DFT results

When the band of the S-H stretch of weakly hydrogen-bonded SH bonded to Ge (3 modes per cell) on Ge(100)-(2×1), with one SH and one H on each dimer, and every SH on the same side of the row (1.3 nm² cell) is calculated with r²SCAN+rVV10, the harmonic wavenumber (intensity-weighted mean) is 2584 cm-1 and the harmonic wavenumber with D in place of H is 1856 cm-1.
When monoclinic (P21/c) HfO2 with Y on 6.25% of the cation sites and P on 6.25% of the cation sites (stress-free, one quasi-random Hf28Y2P2O64 cell) is calculated with HSE06 hybrid DFT (remark: not checked against measurements), the shortest edge of the pseudocubic cell is 5.156 Å, the middle edge of the pseudocubic cell is 5.179 Å and the longest edge of the pseudocubic cell is 5.372 Å.
When the recoil ejection of Mo from the surface of monolayer MoS2 containing Cl_S substitutional defects at 2.9 nm⁻² (Mo given momentum along the outward surface normal, 4 Mo-S and 2 Mo-Cl bonds to the rest of the surface, Δz = 1.90 Å below the highest atom, 1.40 nm² cell, 0 K) is calculated with r²SCAN molecular dynamics (remark: not checked against measurements), the outward kinetic energy left to the MoCl2S once it has escaped (estimated after a recoil of 12.14 eV) is 0.92 eV and the outward kinetic energy left to the MoCl2S once it has escaped (estimated after a recoil of 12.81 eV) is 0.51 eV.
When a Zn atom (bonded to 4 O; to 3 O without the defect; 3.82 Å from the defect) at interstitial H (charge -1; as H on metal; nearest metals Zn at 1.6 Å, Zn at 1.8 Å, Zn at 3.0 Å, Zn at 3.0 Å and Zn at 3.2 Å) in amorphous GaZnO_x (Ga/Zn = 1/5) is calculated with r2SCAN meta-GGA (remark: such values missed their lab check; a learned potential made the glass; usually not the lowest form at this charge), the quadrupole coupling C_Q of ⁶⁷Zn is 16.7 MHz and the field-gradient asymmetry η is 0.82.
We ran rev-vdW-DF2 on the splitting of surface-bound RhCl2 into surface-bound RhCl and Cl on the Al/Rh-terminated (110) face of RhAl already carrying 7.9 CH adsorbates per square nanometer (supercell area of 1.01 nm²) (remark: this method missed its lab check on clean surfaces' barriers; the surface itself rearranges; the barrier may be too high, as the path starts above the reactants' lowest state; the saddle has no imaginary mode on a rigid slab; the layer rearranges into a higher form than its reference, and a lower one may exist; the search may have missed a lower arrangement of the layer; the barrier may be too low, as DFT didn't follow the whole path) and found that its activation barrier from the adsorbed reactant is 1.46 eV and its reverse activation barrier from the separately adsorbed products is 1.12 eV.
We ran r²SCAN+rVV10 with HSE06 band edges on a Zn_{i} center in rhombohedral bismuth telluride (#166) (optimal growth conditions for doping, Zn at -0.62 eV on a chemical-potential scale where the pure element is 0) (remark: a lower state may be missing; not checked against measurements) and found that its formation energy with Fermi level at valence band top (charge +2) is -0.20 eV and its formation energy with Fermi level in mid gap is 0.64 eV.
When a Nb_{Hf}-Vac_{O} pair in monoclinic hafnia (charge -3, spin 1, on the O site with 3 Hf at a mean 2.08 Å, about C1 symmetry, nucleus: Hf with 7 O at 2.04 to 2.26 Å, 3.85 Å from the atom with the most spin) is calculated with HSE06 hybrid DFT (remark: the ground state is unsure), the net spin on the atom (in its Voronoi cell) is 0.003 electrons and the net d spin on the atom (in its PAW sphere) is 0.003 electrons.
We ran r2SCAN meta-GGA on an O atom (bonded to 2 In and 2 Ga; 3.95 Å from the defect) at an O vacancy holding two H (charge +2; as one H on metal and a hydroxyl; the missing O was bonded to 2 In and 1 Ga; nearest metals In at 2.0 Å, In at 2.1 Å, Ga at 2.8 Å, Ga at 3.0 Å and Ga at 3.4 Å) in amorphous InGaZnO_x (In/Ga/Zn molar ratio 3/2/1) (remark: such values missed their lab check; a learned potential made the glass) and found that its quadrupole coupling C_Q of ¹⁷O is -2.14 MHz and its field-gradient asymmetry η is 0.74.
We ran HSE06 hybrid DFT on an Al_{Ga}-F_{i} pair in GaN (gallium nitride) (charge 0, spin 1/2, about Cs symmetry, nucleus: Ga with 4 N at 1.94 to 1.95 Å, 1.94 Å from the atom with the most spin, mean of 2 alike) (remark: this charge is never the stable one; the isotropic part lacks core polarization) and found that its isotropic ⁶⁹Ga hyperfine coupling a is -64.0 MHz and its axial ⁶⁹Ga hyperfine coupling b (A∥ = a + 2b) is -1.40 MHz.
We ran LAK on r²SCAN geometries on an In atom (bonded to 6 O; 2.76 Å from the defect) at interstitial H (charge -1; as a hydroxyl; nearest metals In at 2.4 Å, In at 2.7 Å, In at 2.8 Å, In at 2.8 Å and Zn at 3.2 Å) in amorphous InZnO_x (In/Zn = 5/1) (remark: such values missed their lab check, which had only other elements; a learned potential made the glass; it may ionize in a larger cell; metals trap two of the electrons, and in HSE06 such forms are almost never as stable as charge +1; includes a lasting rearrangement of the glass) and found that its quadrupole coupling C_Q of ¹¹⁵In is 280 MHz.
We ran RPBE//r²SCAN+rVV10 on the reaction O-Sb(OEt)2* + Te(SiMe3)2 → O-Sb(OEt)(Te(SiMe3))* + SiMe3(OEt) (ligand swap with a co-reactant; following O-H* + Sb(OEt)3 → O-Sb(OEt)2* + EtOH; the grafted Sb is bonded to one O of the surface) on hydroxylated α-cristobalite SiO2(101) with 4.9 single silanols per nm² (1.63 nm² supercell) (remark: not checked against measurements) and found that its activation barrier (from the adsorbed state) is 1.27 eV, its transition-state energy (relative to the separated reactants) is 1.68 eV and its reverse barrier (from the adsorbed products) is 0.87 eV.
When one impact of a neutral 15 eV Ar atom on bare a-InGaZnO4 (incident normal to the surface, aimed at a point 0.1 Å from the highest In atom, on a line 1.69 Å from O at the top and 0.10 Å from In 1.2 Å under the top, slab at 0 K) is calculated with PBEsol on r²SCAN geometries (remark: not checked against measurements; one trajectory, not a mean; a learned potential made the glass), the lasting energy change (of the relaxed slab and whatever left it, at rest, over the untouched slab and the free projectile) is 0.73 eV.
When an Au_{Hf} center in HfZrO4 (HZO) (#7) (total magnetization (μB): 1 for q = 0, 0 for q = -1) is calculated with HISS, the mass-weighted displacement ΔQ between the charge states (0/-1) is 3.08 amu^½ Å and the largest displacement of an atom between the charge states (0/-1) is 0.40 Å.
When solid Er(C2H12B2N)3(thf) (C2H12B2N has SMILES [BH3-][N+]([BH3-])(C)C) (molecular crystal, space group Pca21, 8 formula units per primitive cell, an ordered model of a disordered crystal) is calculated with r²SCAN+rVV10//rev-vdW-DF2 (remark: the same calculation in rev-vdW-DF2 missed its lab check on differences between like compounds), the static sublimation energy (no vibrations) is 134.7 kJ/mol and the sublimation enthalpy at 298 K (estimated as the static energy minus 2RT) is 129.7 kJ/mol.
When the etch reaction CuCl(s) + Hacnac(g) → Cu(acnac)(g) + HCl(g) (acnac = 4-iminopent-2-en-2-olate) of CuCl bulk (F-43m) is calculated with RPBE//r²SCAN+rVV10 (remark: only r2SCAN+rVV10 has a lab check's verdict), the overall reaction energy per atom removed is 1.58 eV.
When S on Si's site next to Sb on Si's site in diamond cubic Si (Fd-3m) (in its lowest form at each charge) is calculated with HSE06 hybrid DFT, the change in formation energy at a hydrostatic volume change of -1.5% (charge 0) is 82 meV, the change in formation energy at a hydrostatic volume change of +1.5% (charge 0) is -86 meV, the change in formation energy at -2% biaxial strain in the (001) plane in the most favourable orientation (charge 0) is 36 meV, the change in formation energy at -1% strain under uniaxial stress along [110] in the most favourable orientation (charge 0) is -20 meV and the change in formation energy at +1% strain under uniaxial stress along [110] in the most favourable orientation (charge 0) is -74 meV.